crystal, case, theory, remark, result
amorphous InGaZnO4 of low density (4.75 g/cm³), "O atom (bonded to 1 In, 1 Ga and 1 Zn at 1.80 to 2.07 Å), defect-free, quenched sample 1", HSE06 on r2SCAN geometries, such values missed their lab check; a learned potential made the glass, oxygen-17 quadrupolar coupling C_Q 5.46 MHz
amorphous oxide with a metal composition of In:Ga:Zn = 2:1:3, "O atom (bonded to 1 In, 1 Ga and 1 Zn; to 1 In, 1 Ga and 2 Zn without the defect; 1.76 Å from the defect) at an O vacancy (charge +2; the missing O was bonded to 2 In, 1 Ga and 1 Zn; nearest metals In at 2.2 Å, Ga at 2.3 Å, In at 2.3 Å, Zn at 2.9 Å and Zn at 3.4 Å)", HSE06 on r2SCAN geometries, such values missed their lab check; a learned potential made the glass; includes a lasting rearrangement of the glass, oxygen-17 quadrupolar coupling C_Q 4.17 MHz
amorphous In-Ga-O with In:Ga = 1:1, "O atom (bonded to 2 In and 1 Ga; 2.99 Å from the defect) at interstitial H (charge +1; as a hydroxyl; nearest metals Ga at 2.5 Å, Ga at 2.6 Å, In at 2.7 Å, In at 3.0 Å and In at 3.0 Å)", DFT-r2SCAN, such values missed their lab check; a learned potential made the glass, oxygen-17 quadrupolar coupling C_Q 4.49 MHz; EFG tensor asymmetry 0.46
amorphous In-Zn-O with In:Zn = 1:2, "O atom (bonded to 2 In and 2 Zn; 2.70 Å from the defect) at an O vacancy holding one H (charge +1; as H on metal; the missing O was bonded to 4 In; nearest metals In at 1.9 Å, In at 2.2 Å, In at 2.5 Å, Zn at 2.9 Å and In at 2.9 Å)", LAK on r2SCAN geometries, such values missed their lab check; a learned potential made the glass, oxygen-17 quadrupolar coupling C_Q -0.88 MHz
amorphous oxide with a metal composition of In:Ga:Zn = 3:2:1, "O atom (bonded to 2 In and 1 Ga at 1.83 to 2.17 Å), defect-free quenched configuration #1", DFT-r2SCAN, such values missed their lab check; a learned potential made the glass, oxygen-17 quadrupolar coupling C_Q 4.99 MHz; EFG tensor asymmetry 0.23
amorphous oxide with a metal composition of In:Ga:Zn = 1:1:4, "O atom (bonded to 3 Zn; 3.76 Å from the defect) at an O vacancy (charge 0; the missing O was bonded to 1 In, 1 Ga and 2 Zn; nearest metals Ga at 1.6 Å, Zn at 1.7 Å, In at 2.4 Å, Zn at 2.6 Å and Zn at 3.3 Å)", DFT-r2SCAN, such values missed their lab check; a learned potential made the glass, oxygen-17 quadrupolar coupling C_Q -3.79 MHz; EFG tensor asymmetry 0.67
amorphous oxide with a metal composition of In:Ga:Zn = 1:2:1, "O atom (bonded to 1 In, 1 Ga and 1 Zn; 2.37 Å from the defect) at an O vacancy holding two H (charge 0; as two H on metals; the missing O was bonded to 3 In; nearest metals In at 2.1 Å, In at 2.1 Å, In at 2.1 Å, Ga at 3.2 Å and Zn at 3.7 Å)", LAK on r2SCAN geometries, such values missed their lab check; a learned potential made the glass, oxygen-17 quadrupolar coupling C_Q 5.13 MHz
amorphous oxide with a metal composition of In:Ga:Zn = 4:1:1, "O atom (bonded to 3 In and 1 Ga at 1.87 to 2.41 Å), defect-free quenched configuration #3", LAK on r2SCAN geometries, such values missed their lab check; a learned potential made the glass, oxygen-17 quadrupolar coupling C_Q 3.36 MHz
amorphous oxide with a metal composition of In:Ga:Zn = 10:1:1, "O atom (bonded to 3 In and 1 Ga at 1.84 to 2.32 Å) (the higher in coupling of 2 such), defect-free quenched configuration #1", LAK on r2SCAN geometries, such values missed their lab check; a learned potential made the glass, oxygen-17 quadrupolar coupling C_Q -1.77 MHz
amorphous In-Ga-Zn oxide (In:Ga:Zn = 3:1:2), "O atom (neighbours Ga at 1.91 Å (which has 4 O), In at 2.14 Å (5 O), In at 2.14 Å (5 O); 2.58 Å from the defect) at an O vacancy (charge +2; the missing O was bonded to 3 In; nearest metals In at 2.1 Å, In at 2.2 Å, In at 2.6 Å, In at 2.7 Å and Zn at 3.6 Å)", HSE06 on r2SCAN geometries, "such values missed their lab check; a learned potential made the glass; the sign means little, as η is near 1", oxygen-17 quadrupolar coupling C_Q -4.79 MHz; EFG tensor asymmetry 1
amorphous In-Ga-Zn oxide (In:Ga:Zn = 4:2:3), "O atom (bonded to 2 In, 1 Ga and 1 Zn; 3.73 Å from the defect) at interstitial H (charge -1; as H on metal; nearest metals In at 1.8 Å, In at 2.0 Å, Ga at 2.1 Å, In at 2.6 Å and In at 3.5 Å)", DFT-r2SCAN, such values missed their lab check; a learned potential made the glass; usually not the lowest form at this charge, oxygen-17 quadrupolar coupling C_Q 2.60 MHz; EFG tensor asymmetry 0.31
amorphous In-Zn-O with In:Zn = 1:1, "O atom (bonded to 2 In and 2 Zn at 2.01 to 2.21 Å), defect-free quenched configuration #4", DFT-r2SCAN, such values missed their lab check; a learned potential made the glass, oxygen-17 quadrupolar coupling C_Q -1.07 MHz; EFG tensor asymmetry 0.77